Simulation summary

Compound & System & Theory & Remark & Vapour-phase mole fraction at the temperature where the vapour pressure reaches 1 Torr \\
\hline
gaseous Zn2Cl4 in the saturated vapor over solid ZnCl2 & framework structure, space group Pna21, 4 formula units per primitive cell & rev-vdW-DF2 & this method missed its lab check on differences between like compounds; melting and decomposition are ignored; this functional's sublimation energies depend on the pseudopotentials & 0.0029 \\
gaseous AlC4Cl2H10N in the saturated vapor over solid Al2(NHtBu)2Cl4 & molecular crystal, space group P21/c, Z = 2 in the primitive cell, hypothetical structure based on the Ga analogue & PBE0-D4//rev-vdW-DF2 & the same calculation in rev-vdW-DF2 missed its lab check on differences between like compounds; melting and decomposition are ignored; this method overstates metal-organics' vapor pressures, on average over tenfold; a very soft mode may overstate the entropy and pressure & 1.9e-14 \\
gaseous CuC11H23N2O in the saturated vapor over solid Cu2(C11H23N2O)2 (C11H23N2O has SMILES CC(C)N=C([N-]C(C)C)OC(C)(C)C) & molecular solid, Pbca (No. 61), 4 formula units per unit cell & PBE0-D4//rev-vdW-DF2 & the same calculation in rev-vdW-DF2 missed its lab check on differences between like compounds; melting and decomposition are ignored; this method overstates metal-organics' vapor pressures, on average over tenfold & 2e-22 \\
gaseous V2F6O2 in the saturated vapor over solid VOF3 & layered structure, space group P21/c, 4 formula units per primitive cell & r2SCAN-D4//rev-vdW-DF2 & the same calculation in rev-vdW-DF2 missed its lab check on differences between like compounds; melting and decomposition are ignored; the volume may be wrong, to judge by measurements & 3.8e-07 \\
gaseous Ga2(C7H13N2)2(Me)4 in the saturated vapor over solid Ga2(C7H13N2)2(Me)4 (C7H13N2 has SMILES CC(C)[N-]C1=NCCC1) & molecular crystal, space group P21/c, Z = 2 in the primitive cell, hypothetical structure based on the Al analogue & r2SCAN-D4//rev-vdW-DF2 & the same calculation in rev-vdW-DF2 missed its lab check on differences between like compounds; melting and decomposition are ignored; this method overstates metal-organics' vapor pressures, on average over tenfold & 0.0021 \\
gaseous Al2C12H38N4 in the saturated vapor over solid Al(tmeda)H3 & chain structure, space group P21/c, 4 formula units per primitive cell & rev-vdW-DF2 & this method missed its lab check on differences between like compounds; melting and decomposition are ignored; this method overstates metal-organics' vapor pressures, on average over tenfold; this functional's sublimation energies depend on the pseudopotentials & 5.8e-06 \\
gaseous Hf2(C6H18N4Si)2(NMe2)4 in the saturated vapor over solid Hf2(C6H18N4Si)2(NMe2)4 (C6H18N4Si has SMILES CN(C)[Si]([N-2])(N(C)C)N(C)C) & molecular crystal, space group P21/c, 2 formula units per primitive cell & r2SCAN-D4//rev-vdW-DF2 & the same calculation in rev-vdW-DF2 missed its lab check on differences between like compounds; melting and decomposition are ignored; this method overstates metal-organics' vapor pressures, on average over tenfold & 1 \\
gaseous CrO2F2 in the saturated vapor over solid CrO2F2 & layered structure, space group P21/c, 4 formula units per primitive cell & r2SCAN+rVV10//rev-vdW-DF2 & the same calculation in rev-vdW-DF2 missed its lab check on differences between like compounds; melting and decomposition are ignored; the volume may be wrong, to judge by measurements; the crystal's bond lengths may be wrong, to judge by measurements & 1 \\
gaseous InC4H12NO in the saturated vapor over solid In2(C2H6NO)2(Me)4 (C2H6NO has SMILES CN(C)[O-]) & molecular crystal, space group P21/c, Z = 2 in the primitive cell, hypothetical structure based on the Ga analogue & r2SCAN-D4//rev-vdW-DF2 & the same calculation in rev-vdW-DF2 missed its lab check on differences between like compounds; melting and decomposition are ignored; this method overstates metal-organics' vapor pressures, on average over tenfold; the real compound may be bridged, and far less volatile & 8e-06 \\
gaseous SnC3ClH7O in the saturated vapor over solid Sn2(OiPr)2Cl2 & molecular solid, P21/c, 2 f.u. per primitive cell & r2SCAN-D4//rev-vdW-DF2 & the same calculation in rev-vdW-DF2 missed its lab check on differences between like compounds; melting and decomposition are ignored; this method overstates metal-organics' vapor pressures, on average over tenfold; the molecule's bonding changes as it leaves the crystal & 1e-05 \\
gaseous W2F8S2 in the saturated vapor over solid WSF4 & chain structure, space group Pca21, 8 formula units per primitive cell & PBE0-D4//rev-vdW-DF2 & the same calculation in rev-vdW-DF2 missed its lab check on differences between like compounds; melting and decomposition are ignored & 2e-05 \\
gaseous Ga2(dmae)2Cl4 in the saturated vapor over solid Ga2(dmae)2Cl4 & molecular solid, P21/c, 2 f.u. per primitive cell & rev-vdW-DF2 & this method missed its lab check on differences between like compounds; melting and decomposition are ignored; this method overstates metal-organics' vapor pressures, on average over tenfold; this functional's sublimation energies depend on the pseudopotentials & 0.18 \\
gaseous AlC6H16N in the saturated vapor over solid Al2(NiPr2)2H4 & molecular solid, C2/c, 2 f.u. per primitive cell & r2SCAN-D4//rev-vdW-DF2 & the same calculation in rev-vdW-DF2 missed its lab check on differences between like compounds; melting and decomposition are ignored; this method overstates metal-organics' vapor pressures, on average over tenfold; a very soft mode may overstate the entropy and pressure & 3.5e-06 \\
gaseous ZrC14H28O5 in the saturated vapor over solid Zr2(acac)2(OiPr)6 & crystal of discrete molecules packed in P-1, 1 f.u. in the primitive cell & rev-vdW-DF2 & this method missed its lab check on differences between like compounds; melting and decomposition are ignored; this method overstates metal-organics' vapor pressures, on average over tenfold; the volume may be wrong, to judge by measurements; this functional's sublimation energies depend on the pseudopotentials & 0.0029 \\
gaseous AlC12H27O3 in the saturated vapor over solid Al2(OtBu)6 & molecular crystal, space group P-1, 1 formula unit per primitive cell, hypothetical packing copied from the In analogue, an ordered model of a disordered crystal & r2SCAN+rVV10//rev-vdW-DF2 & the same calculation in rev-vdW-DF2 missed its lab check on differences between like compounds; melting and decomposition are ignored & 2.6e-10 \\
gaseous Hf2(NMe2)8 in the saturated vapor over solid Hf2(NMe2)8 & molecular crystal, space group C2/c, 2 formula units per primitive cell & rev-vdW-DF2 & this method missed its lab check on differences between like compounds; melting and decomposition are ignored; this method overstates metal-organics' vapor pressures, on average over tenfold; a very soft mode may overstate the entropy and pressure; this functional's sublimation energies depend on the pseudopotentials & 5e-12 \\
gaseous Ti2(OiPr)4Cl4 in the saturated vapor over solid Ti2(OiPr)4Cl4 & molecular solid, P21/c, 2 f.u. per primitive cell & r2SCAN+rVV10//rev-vdW-DF2 & the same calculation in rev-vdW-DF2 missed its lab check on differences between like compounds; melting and decomposition are ignored; a very soft mode may overstate the entropy and pressure & 1.7e-05 \\
gaseous Al2(dmae)2Cl4 in the saturated vapor over solid Al2(dmae)2Cl4 & molecular crystal, space group P21/c, Z = 2 in the primitive cell, hypothetical structure based on the Ga analogue & r2SCAN+rVV10//rev-vdW-DF2 & the same calculation in rev-vdW-DF2 missed its lab check on differences between like compounds; melting and decomposition are ignored & 1 \\
gaseous Hf2I8 in the saturated vapor over solid HfI4 & polymeric chains, space group C2/c, 4 formula units in the primitive cell & rev-vdW-DF2 & this method missed its lab check on differences between like compounds; melting and decomposition are ignored; the crystal's vibrations may need more k-points; this functional's sublimation energies depend on the pseudopotentials & 4.2e-08 \\
gaseous InC4H12Sb in the saturated vapor over solid In3(C2H6Sb)3(Me)6 (C2H6Sb has SMILES [CH3][Sb-][CH3]) & molecular solid, P21/c, 4 f.u. per primitive cell & r2SCAN-D4//rev-vdW-DF2 & the same calculation in rev-vdW-DF2 missed its lab check on differences between like compounds; melting and decomposition are ignored; this method overstates metal-organics' vapor pressures, on average over tenfold; a very soft mode may overstate the entropy and pressure & 8.4e-05 \\
gaseous GaC5H15N2 in the saturated vapor over solid Ga2(NMe2)4(Me)2 & molecular solid, space group P21/c, 4 f.u. per primitive cell, ordered approximation to the disordered crystal & r2SCAN+rVV10//rev-vdW-DF2 & the same calculation in rev-vdW-DF2 missed its lab check on differences between like compounds; melting and decomposition are ignored & 7.6e-06 \\
gaseous AlI3 in the saturated vapor over solid Al2I6 & molecular solid, P21/c, 2 f.u. per primitive cell & r2SCAN-D4//rev-vdW-DF2 & the same calculation in rev-vdW-DF2 missed its lab check on differences between like compounds; melting and decomposition are ignored; a very soft mode may overstate the entropy and pressure & 0.0017 \\
gaseous Bi2I6 in the saturated vapor over solid BiI3 & 2-formula-unit primitive cell of the layered R-3 crystal & r2SCAN+rVV10//rev-vdW-DF2 & the same calculation in rev-vdW-DF2 missed its lab check on differences between like compounds; melting and decomposition are ignored & 1.5e-05 \\
gaseous Mo2F8O2 in the saturated vapor over solid MoOF4 & polymeric chains, space group P21/c, 8 formula units in the primitive cell & r2SCAN+rVV10//rev-vdW-DF2 & the same calculation in rev-vdW-DF2 missed its lab check on differences between like compounds; melting and decomposition are ignored & 0.027 \\
gaseous Nb4F20 in the saturated vapor over solid Nb4F20 & crystal of discrete molecules packed in C2/m, 1 f.u. in the primitive cell & PBE0-D4//rev-vdW-DF2 & the same calculation in rev-vdW-DF2 missed its lab check on differences between like compounds; melting and decomposition are ignored & 1 \\
gaseous InC4H13N2 in the saturated vapor over solid In2(C2H7N2)2(Me)4 (C2H7N2 has SMILES CN(C)[NH-]) & molecular crystal, space group P-1, 1 formula unit per primitive cell, hypothetical packing copied from the Ga analogue & rev-vdW-DF2 & this method missed its lab check on differences between like compounds; melting and decomposition are ignored; this method overstates metal-organics' vapor pressures, on average over tenfold; the real compound may be bridged, and far less volatile; this functional's sublimation energies depend on the pseudopotentials & 3e-07 \\
gaseous MoCl4O in the saturated vapor over solid Mo2O2Cl8 & crystal of discrete molecules packed in P-1, 1 f.u. in the primitive cell & rev-vdW-DF2 & this method missed its lab check on differences between like compounds; melting and decomposition are ignored; this functional's sublimation energies depend on the pseudopotentials & 1 \\
gaseous Rh2(C11H19N2)4 in the saturated vapor over solid Rh2(C11H19N2)4 (C11H19N2 has SMILES CC(C)(C)c1cc(C(C)(C)C)[n-]n1) & molecular solid, C2/c, 2 f.u. per primitive cell & r2SCAN+rVV10//rev-vdW-DF2 & the same calculation in rev-vdW-DF2 missed its lab check on differences between like compounds; melting and decomposition are ignored & 1 \\
gaseous WCl5 in the saturated vapor over solid W2Cl10 & 1-formula-unit primitive cell of a hypothetical P-1 molecular crystal, packed as in the analogous Mo compound & r2SCAN+rVV10//rev-vdW-DF2 & the same calculation in rev-vdW-DF2 missed its lab check on differences between like compounds; melting and decomposition are ignored; the crystal's vibrations may need more k-points; the crystal's electronic state is unsure & 1 \\
gaseous Cl5Sb in the saturated vapor over solid Sb2Cl10 (SMILES [Cl][Sb-]1([Cl])([Cl])([Cl])[Cl+][Sb-]([Cl])([Cl])([Cl])([Cl])[Cl+]1) & molecular crystal, space group P21/c, 4 formula units per primitive cell & r2SCAN-D4//rev-vdW-DF2 & the same calculation in rev-vdW-DF2 missed its lab check on differences between like compounds; melting and decomposition are ignored & 1 \\
gaseous AlC8ClH19N in the saturated vapor over solid Al2(NEt2)2(tBu)2Cl2 & 1-formula-unit primitive cell of a hypothetical P-1 molecular crystal, packed as in the analogous Ga compound & rev-vdW-DF2 & this method missed its lab check on differences between like compounds; melting and decomposition are ignored; this method overstates metal-organics' vapor pressures, on average over tenfold; this functional's sublimation energies depend on the pseudopotentials & 0.00011 \\
gaseous NbCl4F in the saturated vapor over solid Nb4Cl16F4 & crystal of discrete molecules packed in P-1, 1 f.u. in the primitive cell & rev-vdW-DF2 & this method missed its lab check on differences between like compounds; melting and decomposition are ignored; this functional's sublimation energies depend on the pseudopotentials & 1 \\